barium zinc oxide (Ba3ZnO4) (Cmc2_1); r²SCAN; ρ 5.75 g/cc; energy relative to the most stable decomposition products 118 meV/atom; cohesive energy 4.77 eV atom⁻¹
iron titanium oxide (Fe11TiO16) (Pnnm); r²SCAN+U; ρ 5.04 g/cc; energy relative to the most stable decomposition products 4 meV/atom
strontium gallium niobium oxide (Sr2GaNbO6) (I4/m); r²SCAN+U; ρ 5.87 g/cc; energy relative to the most stable decomposition products -28 meV/atom
chromium boride (Cr3B4) (Immm), nonmagnetic calculation; r²SCAN; ρ 6.02 g/cc; cohesive energy 5.39 eV atom⁻¹; electronic DOS g(E_F) 0.581 per eV per atom; vs observed: Cr3B4 (orthorhombic, Immm): density 5.76 g/cm³
MoSi2-type OsAl2; r²SCAN; ρ 9.79 g/cc; energy relative to the most stable decomposition products -87 meV/atom; cohesive energy 5.73 eV atom⁻¹
ν-DyBO3 (P-1); r²SCAN; ρ 6.67 g/cc; energy relative to the most stable decomposition products 23 meV/atom; vs observed: density 7.113 g/cm³ (χ-DyBO3 (triclinic), polymorph made under high pressure)
Ti3CN2 (Immm); revTPSS; ρ 5.26 g/cc; electronic DOS g(E_F) 0.36 per eV per atom
barium yttrium oxide (BaY2O4) (Pnma); r²SCAN; ρ 5.77 g/cc; energy relative to the most stable decomposition products -29 meV/atom; cohesive energy 6.67 eV atom⁻¹
sodium bismuth telluride (NaBiTe2) (Fd-3m); r²SCAN+rVV10; ρ 6.30 g/cc; energy relative to the most stable decomposition products -60 meV/atom; cohesive energy 2.81 eV atom⁻¹
TiCuSiAs (P4/nmm); GGA-PBEsol; ρ 6.28 g/cc; energy relative to the most stable decomposition products 17 meV/atom; electronic DOS g(E_F) 0.26 per eV per atom
calcium rhodium silicide (CaRhSi2) (Cmcm); r²SCAN; ρ 4.56 g/cc; energy relative to the most stable decomposition products 38 meV/atom; cohesive energy 4.99 eV atom⁻¹; electronic DOS g(E_F) 0.39 per eV per atom
Sc2InC MAX phase; r²SCAN+rVV10; ρ 4.89 g/cc; energy relative to the most stable decomposition products 6 meV/atom; cohesive energy 5.39 eV atom⁻¹; electronic DOS g(E_F) 0.26 per eV per atom
Pb2WO5 (C2/m); r²SCAN; ρ 7.98 g/cc; energy relative to the most stable decomposition products 5 meV/atom; cohesive energy 5.35 eV atom⁻¹
scandium indium nitride (Sc2InN) (P6_3/mmc); r²SCAN; ρ 5.30 g/cc; energy relative to the most stable decomposition products 40 meV/atom; cohesive energy 5.14 eV atom⁻¹; electronic DOS g(E_F) 0.54 per eV per atom
intermetallic Sc4ZnIn3 (P4/mmm); r²SCAN; ρ 5.73 g/cc; energy relative to the most stable decomposition products 10 meV/atom; cohesive energy 3.61 eV atom⁻¹; electronic DOS g(E_F) 0.45 per eV per atom
palladium cadmium boride (Pd6Cd2B) (Fm-3m); r²SCAN; ρ 10.74 g/cc; energy relative to the most stable decomposition products -88 meV/atom; cohesive energy 4.09 eV atom⁻¹; electronic DOS g(E_F) 0.28 per eV per atom
magnesium cadmium sulfide (MgCd2S3) (Cmc2_1); r²SCAN+rVV10; ρ 3.97 g/cc; energy relative to the most stable decomposition products 16 meV/atom; cohesive energy 3.35 eV atom⁻¹
CaAcHg2 (Fm-3m); r²SCAN+rVV10; ρ 9.44 g/cc; energy relative to the most stable decomposition products -36 meV/atom; cohesive energy 2.51 eV atom⁻¹; electronic DOS g(E_F) 0.66 per eV per atom
ordered LaSe1.75S0.25 (P1); r²SCAN; ρ 6.08 g/cc; energy relative to the most stable decomposition products 4 meV/atom; cohesive energy 5.07 eV atom⁻¹
intermetallic Pt6ZnIn (P4/mmm); r²SCAN; ρ 18.11 g/cc; energy relative to the most stable decomposition products 5 meV/atom; cohesive energy 5.12 eV atom⁻¹; electronic DOS g(E_F) 0.80 per eV per atom
SrNi2(AsO4)2 (I41cd); r²SCAN+U; ρ 5.27 g/cc; energy relative to the most stable decomposition products -19 meV/atom
KBaBP2O8 (Cc); r²SCAN; ρ 3.35 g/cc; energy relative to the most stable decomposition products -16 meV/atom; cohesive energy 5.71 eV atom⁻¹; vs observed: KBaBP2O8 (tetragonal, I-42d): density 3.378 g/cm³ (single crystal, calculated from X-ray cell)
Sr4CoSbO8 (Cmmm); r²SCAN+U+rVV10; ρ 5.61 g/cc; energy relative to the most stable decomposition products -15 meV/atom
thallium aluminum fluoride (TlAlF4) (C2/c); r²SCAN; ρ 6.25 g/cc; energy relative to the most stable decomposition products -23 meV/atom; cohesive energy 4.79 eV atom⁻¹; vs observed: TlAlF4 (tetragonal, P4/mmm): density 6.09 g/cm³